DFT results

[PBEsol (partly with r2SCAN force constants) + T-matrix and Boltzmann transport] GaInO₄Zn in R3m, Sb(Ga), ordered approximant, 1×10²⁶ neutral defects/m³ (remark: the same calculation in r2SCAN missed its lab check; the real, disordered material conducts heat much less well): phonon thermal conductivity normal to the c-axis at 300 K = 16.9 W/m·K, κph(300 K) along c = 13.8 W/m·K
[r2SCAN+rVV10] (101) surface of α-cristobalite SiO₂ with a single-silanol density of 4.9 nm⁻², etch step (*O)2SiF2 + COF2(g) → (*O)SiF3 + *OCOF (COF2 breaking the Si-O back bond; once the site has reacted with 1 HF), A_cell = 1.63 nm²: d(Si–F) of the new bond in the product = 1.57 Å, d(O–C) of the new bond in the product = 1.33 Å